## strontium iron niobate (#225)
HSE results
calculated minimum direct band gap: 3.56 eV